Calculated properties

Calculations on LaPuBr6 [P-3] with BEEF-vdW (remark: doubtful: it includes the strain energy of another functional's geometry) yield an energy of mixing from PuBr3 and LaBr3 in the P63/m structure of 5.417 meV/atom.